| Crystal | Symmetry | Case | Functional | Remark | Heat of formation [eV/atom] |
|---|---|---|---|---|---|
| Cd<sub>4</sub>MgSe<sub>2</sub>Te<sub>3</sub> | R3m, rhombohedral | - | DFT-PBEsol | - | -0.53 |
| Zr<sub>3</sub>Se<sub>2</sub> | I4/mmm, tetragonal | - | DFT-r2SCAN | - | -1.22 |
| Sn2PtSe5S | Cm | - | vdW-DF-cx | doubtful: it includes the strain energy of another functional's geometry | -0.38 |
| Zn<sub>3</sub>CdS<sub>2</sub>Se<sub>2</sub> | Cm, monoclinic | - | DFT-HSE06 | - | -0.87 |
| Ta7Nb | I4/mmm | - | DFT-HSE06 | - | 0.00 |
| CuNaK<sub>2</sub>F<sub>6</sub> elpasolite | - | - | SevenNet-l3i5 (machine-learned potential) | not the ground state | -2.36 |
| PSiTe2Y4 | P2/m | - | PET-OMat-S (machine-learned potential) | - | -1.38 |
| Mo<sub>2</sub>TiS<sub>5</sub>Se | Cm, monoclinic | 2D form, 1-layer slab | DFT-r2SCAN | doubtful: it includes the strain energy of another functional's geometry | -1.02 |
| CoMn<sub>3</sub> | Fm-3m, cubic | - | DFT-r2SCAN | - | 0.06 |
| Zn<sub>3</sub>Mg<sub>2</sub>S<sub>2</sub>Te<sub>3</sub> | R3m, rhombohedral | - | DFT-PBEsol | - | -0.69 |
| Zr<sub>3</sub>SiS<sub>8</sub> | P-3m1, trigonal | - | r2SCAN+D3(BJ) | - | -1.50 |
| CuPt<sub>3</sub>Pd<sub>3</sub>Co<sub>4</sub>Fe | Pm, monoclinic | - | MACE-MPA-0 (machine-learned potential) | - | -0.06 |